{"formula": "K3In2GaO6", "sg": "C2/m", "xc": "DFT-r2SCAN", "lowest zone-centre optic mode frequency (negative when imaginary) [cm^-1]": 113.9}
{"formula": "CH2ClF", "sg": "P21", "case": "4 GPa", "xc": "DFT-r2SCAN", "calculated lowest direct band-gap energy E_dir [eV]": 6.926}
{"formula": "Cs2SbO3F", "sg": "I4mm", "xc": "PBEsol+D3", "cell volume per atom [Å^3/atom]": 17.8}
{"formula": "TiMo2Se6", "sg": "P3m1", "case": "-1% biaxial strain in the (0001) plane", "xc": "DFT (LDA)", "DOS near EF (about ±0.2 eV) [states/eV per atom]": 0.169, "strain energy Es [meV/atom]": 2.568, "⟨σ∥⟩ (tension positive) [GPa]": -2.074}
{"formula": "ordered Cd0.2Zn0.8Te", "sg": "P3m1", "case": "biaxially strained by +2% in the (0001) plane", "xc": "bond-order (force field)", "strain energy Es [meV/atom]": 5.493, "⟨σ∥⟩ (tension positive) [GPa]": 1.489}
{"formula": "B19 TiPt", "sg": "Pmma", "case": "+3.38% shear strain between [100] and [010]", "xc": "DFT-HSE06", "calculated E_gap [eV]": 0.00}
{"formula": "SnSi2", "sg": "P3m1", "case": "+1.2% biaxial strain in the (0001) plane", "xc": "SevenNet-0 (machine-learned potential)", "cell volume per atom [Å^3/atom]": 25.1}
{"formula": "ordered Zr0.75Ti0.25S2", "sg": "R-3m", "case": "2 GPa", "xc": "rVV10", "lowest zone-centre optic mode frequency (negative when imaginary) [cm^-1]": 35.15}